At the r2SCAN level, NbTeO5 in P1 shows a calculated least direct gap of 2.53 eV and a calculated band gap with spin-orbit coupling of 2.48 eV. At the HSE06 level, K(HF)$_{2}$(AsF$_{6}$) in C2/m, monoclinic shows a calculated least direct gap of 8.35 eV and a calculated band gap with spin-orbit coupling of 8.30 eV. According to HSE06, the calcium aluminum phosphide Ca$_{3}$AlP$_{3}$ in P2$_{1}$/c, monoclinic has a calculated least direct gap of 2.22 eV and a calculated band gap with spin-orbit coupling of 2.21 eV. At the HSE06 level, YPSe2S2 in P-1 shows a calculated least direct gap of 2.72 eV and a calculated band gap with spin-orbit coupling of 2.59 eV. According to HSE06, the potassium nickel selenide K$_{2}$Ni$_{3}$Se$_{4}$ in Fmmm, orthorhombic has a calculated least direct gap of 1.90 eV and a calculated band gap with spin-orbit coupling of 1.61 eV. At the r2SCAN+rVV10 level, the cesium terbium thulium telluride Cs$_{3}$TbTm$_{2}$Te$_{6}$ in C2/m, monoclinic (remark: 4f levels left out) shows a calculated least direct gap of 2.15 eV, a calculated band gap with spin-orbit coupling of 1.22 eV and a calculated least direct gap with spin-orbit coupling of 1.96 eV. At the r2SCAN+rVV10 level, the cesium sodium chloride Cs$_{5}$NaCl$_{6}$ in C2/m, monoclinic shows a calculated least direct gap of 5.28 eV. According to r2SCAN, the cesium rubidium cadmium fluoride CsRb$_{2}$CdF$_{5}$ in Immm, orthorhombic has a calculated least direct gap of 5.25 eV. According to HSE06, 1T-zirconium disulphide in P$\bar{3}$m1, trigonal has a calculated least direct gap of 2.39 eV and a calculated band gap with spin-orbit coupling of 1.66 eV. As measured, it has a band gap of 1.68 eV (1T). According to HSE06, Co3Se2S2 in C2/m has a calculated least direct gap of 1.02 eV. At the GW (G₀W₀@r2SCAN) level, β-GaS in P63/mmc shows a calculated least direct gap of 3.06 eV, a quasiparticle weight at valence top of 0.78, a quasiparticle weight at conduction bottom of 0.80, a calculated band gap with spin-orbit coupling of 2.81 eV and a calculated least direct gap with spin-orbit coupling of 3.06 eV. In experiments on GaS (P63/mmc), the smallest direct gap is 2.83 eV (single crystal, 298 K, E0 reflection peak at zone centre, possibly excitonic, same for both polarizations) and the band gap is 2.5 eV. At the HSE06 level, MnV4S8 in P63/mmc shows a calculated least direct gap of 0.88 eV. According to HSE06, Pd2SeS in P-4m2 has a calculated least direct gap of 0.82 eV, a calculated band gap with spin-orbit coupling of 0.51 eV and a calculated least direct gap with spin-orbit coupling of 0.77 eV. According to HSE06, the copper iron tin sulfide Cu$_{6}$Fe$_{2}$SnS$_{8}$ in P$\bar{4}$m2, tetragonal has a calculated least direct gap of 1.20 eV and a calculated band gap with spin-orbit coupling of 1.04 eV. At the r2SCAN+U level, K2BaPuF8 in I-4m2 shows a calculated least direct gap of 2.55 eV and a calculated band gap with spin-orbit coupling of 2.42 eV. At the HSE06 level, the cesium cadmium phosphide CsCdP in P4/nmm, tetragonal shows a calculated least direct gap of 1.13 eV and a calculated band gap with spin-orbit coupling of 1.04 eV.